Computed values

Q: What does vdW-DF3-opt2 give for BaCdF₄ (Cmc2₁)?
A: The hole effective mass m_h* harmonically averaged over directions is 1.964 m_0.